## clean W(110) surface, full inhibitor layer of 1-hexyne (bound by BuCCH → C6H9* + ½ H2), 1.48 nm² supercell, coverage of 5.4 molecules/nm²
r2SCAN+rVV10 results
remark: the full layer's count is a toss-up
widest pinhole diameter upon removal of the most weakly adsorbed molecule: 0.6 Å
covered area fraction (van der Waals spheres): 0.99
largest opening diameter: 0.3 Å
⟨z_top⟩ of the adsorbed molecules relative to the surface: 7.4 Å

## amorphous Al2O3 with 7.2 OH per 100 Å² of surface, full inhibitor layer of pinacolborane (bound by HBpin + H* → BC6H12O2* + H2), 1.11 nm² supercell, coverage of 2.7 molecules/nm²
r2SCAN+rVV10 results
remark: one patch of a glass that a learned potential made; the slab has a lower form
widest pinhole diameter upon removal of the most weakly adsorbed molecule: 3.3 Å
covered area fraction (van der Waals spheres): 0.85
largest opening diameter: 3.2 Å
⟨z_top⟩ of the adsorbed molecules relative to the surface: 4.9 Å

## amorphous MoO3 slab with a surface OH density of 4.1 per nm², modeling the native oxide on molybdenum, full inhibitor layer of pyridine (bound by pyridine → C5H4N* + H*), 1.46 nm² supercell, coverage of 2.0 molecules/nm²
r2SCAN+rVV10 results
remark: its electronic state is in doubt; not fully relaxed; one more molecule would fit; one patch of a glass that a learned potential made; sensitive to the site; some protons have moved; this layer may not form
widest pinhole diameter upon removal of the most weakly adsorbed molecule: 7.9 Å
covered area fraction (van der Waals spheres): 0.52
largest opening diameter: 6.6 Å
⟨z_top⟩ of the adsorbed molecules relative to the surface: 2.1 Å

## clean Ir(111) surface, full inhibitor layer of aniline (bound by aniline → aniline*), 1.59 nm² supercell, coverage of 1.3 molecules/nm²
r2SCAN+rVV10 results
remark: one more molecule would fit
widest pinhole diameter upon removal of the most weakly adsorbed molecule: 8.2 Å
covered area fraction (van der Waals spheres): 0.50
largest opening diameter: 5.9 Å
⟨z_top⟩ of the adsorbed molecules relative to the surface: 2.8 Å

## clean (100)-oriented TiN surface, full inhibitor layer of butylamine (bound by BuNH2 → C4H10N* + ½ H2), 1.78 nm² supercell, coverage of 5.6 molecules/nm²
r2SCAN+rVV10 results
widest pinhole diameter upon removal of the most weakly adsorbed molecule: 2.0 Å
covered area fraction (van der Waals spheres): 1
largest opening diameter: 0.0 Å
⟨z_top⟩ of the adsorbed molecules relative to the surface: 7.4 Å

## (2×1) oxygen-covered Mo(110) surface (½ ML in threefold sites), full inhibitor layer of butanethiol (bound by BuSH → C4H9S* + ½ H2), 1.82 nm² supercell, coverage of 5.0 molecules/nm²
r2SCAN+rVV10 results
widest pinhole diameter upon removal of the most weakly adsorbed molecule: 2.4 Å
covered area fraction (van der Waals spheres): 0.96
largest opening diameter: 1.0 Å
⟨z_top⟩ of the adsorbed molecules relative to the surface: 6.5 Å

## amorphous Ta2O5 with 4.7 OH per 100 Å² of surface, full inhibitor layer of (dimethylamino)trimethylsilane (bound by SiMe3(NMe2) + H* → SiC3H9* + C2H7N), 1.27 nm² supercell, coverage of 3.9 molecules/nm²
r2SCAN+rVV10 results
remark: one patch of a glass that a learned potential made; the slab has a lower form
widest pinhole diameter upon removal of the most weakly adsorbed molecule: 2.6 Å
covered area fraction (van der Waals spheres): 0.99
largest opening diameter: 0.5 Å
⟨z_top⟩ of the adsorbed molecules relative to the surface: 3.3 Å

## amorphous SiO2 with 4.1 OH per 100 Å² of surface, full inhibitor layer of 1-hexene (bound by BuCHCH2 + H* → C6H13*), 1.45 nm² supercell, coverage of 3.4 molecules/nm²
r2SCAN+rVV10 results
remark: one patch of a glass that a learned potential made; the slab has a lower form; this layer may not form
widest pinhole diameter upon removal of the most weakly adsorbed molecule: 2.1 Å
covered area fraction (van der Waals spheres): 0.95
largest opening diameter: 1.4 Å
⟨z_top⟩ of the adsorbed molecules relative to the surface: 5.1 Å

## clean Cu(111) surface, full inhibitor layer of trimethoxy(phenyl)silane (bound by SiPh(OMe)3 → SiC9H13O3* + ½ H2), 1.48 nm² supercell, coverage of 2.0 molecules/nm²
r2SCAN+rVV10 results
remark: the full layer is unfavourable at 200 °C and 100 Pa; this layer may not form
widest pinhole diameter upon removal of the most weakly adsorbed molecule: 3.1 Å
covered area fraction (van der Waals spheres): 0.99
largest opening diameter: 0.5 Å
⟨z_top⟩ of the adsorbed molecules relative to the surface: 6.5 Å

## amorphous Si3N4 surface with 4.3 NH2 nm⁻² and 4.3 NH nm⁻², full inhibitor layer of acetylacetone (enol) (bound by Hacac + NH2* → C5H7O2* + NH3), 1.16 nm² supercell, coverage of 3.4 molecules/nm²
r2SCAN+rVV10 results
remark: one patch of a glass that a learned potential made; the slab has a lower form; this layer may not form
widest pinhole diameter upon removal of the most weakly adsorbed molecule: 3.9 Å
covered area fraction (van der Waals spheres): 0.93
largest opening diameter: 1.2 Å
⟨z_top⟩ of the adsorbed molecules relative to the surface: 4.0 Å

## amorphous HfO2 with 6.7 OH per 100 Å² of surface, full inhibitor layer of hexafluoroacetylacetone (enol) (bound by Hhfac + OH* → C5HO2F6* + H2O), 1.19 nm² supercell, coverage of 2.5 molecules/nm²
r2SCAN+rVV10 results
remark: one patch of a glass that a learned potential made
widest pinhole diameter upon removal of the most weakly adsorbed molecule: 4.3 Å
covered area fraction (van der Waals spheres): 0.88
largest opening diameter: 2.4 Å
⟨z_top⟩ of the adsorbed molecules relative to the surface: 3.5 Å

## amorphous InGaZnO4 with 6.9 OH per 100 Å² of surface, full inhibitor layer of aniline (bound by aniline + OH* → C6H6N* + H2O), 1.16 nm² supercell, coverage of 4.3 molecules/nm²
r2SCAN+rVV10 results
remark: one patch of a glass that a learned potential made; sensitive to the site; the slab has a lower form
widest pinhole diameter upon removal of the most weakly adsorbed molecule: 2.6 Å
covered area fraction (van der Waals spheres): 0.92
largest opening diameter: 2.0 Å
⟨z_top⟩ of the adsorbed molecules relative to the surface: 4.6 Å

## clean Ru(0001) surface, full inhibitor layer of pentanenitrile (bound by BuCN → C5H8N* + ½ H2), 1.57 nm² supercell, coverage of 2.5 molecules/nm²
r2SCAN+rVV10 results
widest pinhole diameter upon removal of the most weakly adsorbed molecule: 4.7 Å
covered area fraction (van der Waals spheres): 0.85
largest opening diameter: 2.6 Å
⟨z_top⟩ of the adsorbed molecules relative to the surface: 4.1 Å

## hydroxylated monoclinic ZrO2(-111), with 4.5 bridging OH per nm², full inhibitor layer of butylphosphonic acid (bound by BuPO3H2 + OH* → PC4H10O3* + H2O), 1.33 nm² cell, 4.5 molecules per nm²
r2SCAN+rVV10 results
widest pinhole diameter upon removal of the most weakly adsorbed molecule: 1.2 Å

## amorphous TiO2 with 4.1 OH per 100 Å² of surface, full inhibitor layer of aniline (bound by aniline + OH* → C6H6N* + H2O), 1.46 nm² supercell, coverage of 2.7 molecules/nm²
r2SCAN+rVV10 results
remark: one patch of a glass that a learned potential made; the full layer is unfavourable at 200 °C and 100 Pa
widest pinhole diameter upon removal of the most weakly adsorbed molecule: 6.5 Å
covered area fraction (van der Waals spheres): 0.73
largest opening diameter: 3.9 Å
⟨z_top⟩ of the adsorbed molecules relative to the surface: 3.8 Å

## bare Pt(111), full inhibitor layer of butylphosphonic acid (bound by BuPO3H2 → PC4H10O3* + ½ H2), 1.67 nm² cell, 4.8 molecules per nm²
r2SCAN+rVV10 results
remark: the full layer is bonded otherwise than a lone molecule
widest pinhole diameter upon removal of the most weakly adsorbed molecule: 1.4 Å
covered area fraction (van der Waals spheres): 1
largest opening diameter: 0.2 Å
⟨z_top⟩ of the adsorbed molecules relative to the surface: 7.8 Å